First-principles data

Formula	Symmetry	Case	Method	Remark	Result
CrN<sub>5</sub>Nb<sub>4</sub>	No. 87	(100) slab, 3.4 Å film	DFT (r2SCAN)	-	density of states within about 0.2 eV of the Fermi energy 0.409 states/eV per atom; spin polarization near the Fermi level -27.84 %
Ni<sub>5</sub>Sc<sub>4</sub>Zn	No. 123	-	DFT (PBEsol)	-	density of states within about 0.2 eV of the Fermi energy 0.594 states/eV per atom; Hill shear modulus 51.45 GPa; Young's modulus (Voigt–Reuss–Hill average) 135.8 GPa; elastic stiffness constant C<sub>11</sub> 173.1 GPa; elastic stiffness constant C<sub>12</sub> 108.7 GPa; elastic stiffness constant C<sub>13</sub> 91.48 GPa
calcium ruthenium trioxide	-	(001)-oriented slab, about 8 Å thick, with Se for the outermost O	optPBE-vdW	-	density of states within about 0.2 eV of the Fermi energy 0.661 states/eV per atom; spin polarization near the Fermi level -1.61 %; largest atomic spin magnetic moment 0.419 μB
Ag<sub>2</sub>SnZn<sub>2</sub>	No. 127	(100) slab, 11.8 Å film	hybrid DFT (HSE06)	doubtful	density of states within about 0.2 eV of the Fermi energy 0.271 states/eV per atom
ScPd7Ga2	I4/mmm	(100) surface, 8.0 Å film	hybrid DFT (HSE06)	-	density of states within about 0.2 eV of the Fermi energy 0.256 states/eV per atom
Co2Pt2Cu3	C2/m	-	hybrid DFT (HSE06)	-	density of states within about 0.2 eV of the Fermi energy 0.302 states/eV per atom; spin polarization near the Fermi level -20.74 %; largest atomic spin magnetic moment 2.393 μB
CuGe<sub>2</sub>Hf	No. 129	(101) slab, 3.5 Å film	r2SCAN+SOC	-	density of states within about 0.2 eV of the Fermi energy 0.513 states/eV per atom
BaMgAg	P4/nmm	-	DFT (PBEsol)	-	density of states within about 0.2 eV of the Fermi energy 0.912 states/eV per atom; Hill shear modulus 9.71 GPa; Young's modulus (Voigt–Reuss–Hill average) 25.82 GPa; elastic stiffness constant C<sub>11</sub> 40.67 GPa; elastic stiffness constant C<sub>12</sub> 18.41 GPa; elastic stiffness constant C<sub>13</sub> 21.05 GPa